{"compound": "tetragonal Sr2MgWO6 (100)", "space_group": "I4/m", "system": "t_film = 5.6 Å", "method": "GGA-PBEsol", "CBM depth below vacuum [eV]": 2.22}